DFT results

When Sc3Cu2ZnN [Fd-3m] is calculated with r²SCAN, the bulk modulus is 121 GPa.
When Cu3SbS3 [P213] is calculated with r2SCAN+rVV10, the bulk modulus is 53 GPa.
When Ti7Tl2Ga2B8 [Pmn21] is calculated with r²SCAN, the bulk modulus is 159 GPa.
When Lu7ScHf6N14 [R-3] is calculated with r²SCAN, the bulk modulus is 231 GPa.
When Mn3VS4 [R-3m] is calculated with r2SCAN+rVV10, the bulk modulus is 89 GPa.
When PbBi2(TeO6)(SeO4)2 [P-31c] is calculated with r2SCAN+rVV10, the bulk modulus is 53 GPa.
We ran LDA on Re2B [Fddd] and found that its bulk modulus is 415 GPa.
When NaNbTe2 [P-6m2] is calculated with r2SCAN+rVV10, the bulk modulus is 52 GPa.
When CsZr6C4Sb3 [R-3m] is calculated with r²SCAN, the bulk modulus is 58 GPa.
When Bi2Zr9N6 [P-62m] is calculated with r²SCAN, the bulk modulus is 153 GPa.
We ran r²SCAN on In2MoO6 [P321] and found that its bulk modulus is 163 GPa.
We ran r2SCAN+rVV10 on NaAg2AlF6 [P21/c] and found that its bulk modulus is 72 GPa.
When PtAuSn2 [P-3m1] is calculated with r2SCAN+rVV10, the bulk modulus is 118 GPa.
We ran r2SCAN+U on FeAuO3 [Pnma] and found that its bulk modulus is 147 GPa.
When KMg12O10F5 [P4/mmm] is calculated with r²SCAN, the bulk modulus is 127 GPa.
When Zn16In2O19 [Immm] is calculated with r²SCAN, the bulk modulus is 151 GPa.
We ran r²SCAN on ScPt5Ga2 [P4/mmm] and found that its bulk modulus is 208 GPa.
We ran r2SCAN+rVV10 on In3Se4S [Cm] and found that its bulk modulus is 30 GPa.
When Co4GaAl3 [Im-3m] is calculated with r²SCAN, the bulk modulus is 177 GPa.
We ran r²SCAN on Mg6GeO8 [Fm-3m] and found that its bulk modulus is 151 GPa.
When Cd10P2O4S9F4 [I-4] is calculated with r2SCAN+rVV10, the bulk modulus is 46 GPa.
When Nd4Te3 [I-43d] is calculated with r2SCAN+rVV10, the bulk modulus is 70 GPa.
We ran r2SCAN+rVV10 on NaAlSi [P4/nmm] and found that its bulk modulus is 46 GPa.
We ran r²SCAN on Hf9Os4B [P63/mmc] and found that its bulk modulus is 173 GPa.
When Zn3W3O8 [P213] is calculated with r²SCAN, the bulk modulus is 213 GPa.
When VO(AsO4) [P21/c] is calculated with r2SCAN+rVV10, the bulk modulus is 37 GPa.
We ran r²SCAN on Na2La4Ge2Te3 [P-3m1] and found that its bulk modulus is 45 GPa.
When Cr3Nb9S16 [P-3m1] is calculated with r²SCAN, the bulk modulus is 98 GPa.
When OsSi2P4 [Pc] is calculated with r²SCAN, the bulk modulus is 153 GPa.
When LaBi7S12 [P21/m] is calculated with r2SCAN+rVV10, the bulk modulus is 42 GPa.
We ran r²SCAN on BaSr2O3 [P-3m1] and found that its bulk modulus is 86 GPa.
When Hf2N3H2 [C2/m] is calculated with r2SCAN+D4, the bulk modulus is 178 GPa.